DFT results

MgCuIn (F-43m, no. 216) was studied in r2SCAN, where its density ρ equals 5.619 g/cm^3, its mean nearest-neighbour distance equals 2.689 Å, its unit cell dimension a equals 6.211 Å and its avg. NN distance at the Cu site (8 neighbors) equals 2.689 Å.